DFT results

formula  case  theory  remark  Mo-Cl distance in the transition state (breaking bond) [Å]  magnitude of the transition state's imaginary frequency (rigid slab) [cm-1]  net Bader charge on the adsorbate in the transition state [e]  zero-point correction to the forward barrier [eV]
dissociation of adsorbed MoCl2 into adsorbed MoCl and Cl on C-precovered Mo(110) (5.3 C atoms per nm²)  1.12 nm² cell  rev-vdW-DF2  the layer has a lower arrangement that the search missed; the layer rearranges into a higher form than its reference, and a lower one may exist  2.97  39  0.13  0.00